DFT results

According to r2SCAN, an As dangling bond (backed by two Ga and one In) near the interface of Al2O3 on In0.5Ga0.5As(110) (0.6 Å into the In0.5Ga0.5As from interface 1, the upper (110) face of In0.5Ga0.5As against Al2O3) (remark: one site in one model; shallow levels aren't counted; the defect moves or rebonds away from this site) has a thermodynamically stable charge state for all Fermi levels in the In0.5Ga0.5As gap of -1 e.